{"formula": "Ni2Cu3Co3", "sg": "P2/m", "xc": "HSE06", "computed VBM–CBM gap [eV]": 0.00}
{"formula": "ZrYN2", "sg": "R-3m", "case": "Ti at the Zr position (Ti_Zr), 1 in every 7 substituted", "xc": "r²SCAN+SOC", "remark": "doubtful: it includes the strain energy of another functional's geometry", "substitution energy [eV]": 0.74}
{"formula": "WMo7", "sg": "R-3m", "case": "Nb substituting for Mo (site 1 of 3), 1 in 28", "xc": "PBEsol", "density of states within about 0.4 eV of the Fermi energy [states/eV per atom]": 0.627}
{"formula": "Cu12PdAg19", "sg": "R3m", "xc": "r²SCAN+SOC", "density of states within about 0.4 eV of the Fermi energy [states/eV per atom]": 0.267}
{"formula": "Al4GaBN6", "sg": "P3", "case": "O at the N position (O_N) (site 1 of 4), 1 in every 18 substituted", "xc": "rSCAN", "net spin magnetic moment per cell [Bohr magnetons]": 1, "largest atomic spin magnetic moment [Bohr magnetons]": 0.225}
{"formula": "AuAg7Ca2P4", "sg": "Pm", "xc": "r2SCAN", "ΔHf [eV per atom]": -0.34}
{"formula": "Al5InN3As3", "sg": "Cm", "case": "neutral missing N atom (v_N) (next to 4 Al), 36-atom supercell, referenced to the pure elements", "xc": "PET-OMAD-S (machine-learned potential)", "defect formation enthalpy ΔHf [eV]": 2.24}
{"formula": "KAsSeO6(11-20) surface", "sg": "P312", "case": "film thickness 9.7 Å", "xc": "PBEsol", "computed minimum vertical band gap [eV]": 2.116}
{"formula": "AgBaSi(11-20) surface", "sg": "P6_3/mmc", "case": "film thickness 10.9 Å", "xc": "PBEsol", "E_vac − EF [eV]": 3.22}
{"formula": "ScHfIrPd", "sg": "F-43m", "case": "(110) surface, 6.9 Å film", "xc": "HISS+SOC", "computed VBM–CBM gap [eV]": 0.00}
{"formula": "PbSn2S3", "sg": "P-3m1", "case": "(11-20) surface, 4.1 Å film", "xc": "sX-LDA", "computed VBM–CBM gap [eV]": 1.69}
{"formula": "In2ZnLaMg(100) surface", "sg": "I-4m2", "case": "film thickness 9.0 Å", "xc": "HISS", "density of states within about 0.2 eV of the Fermi energy [states/eV per atom]": 0.520}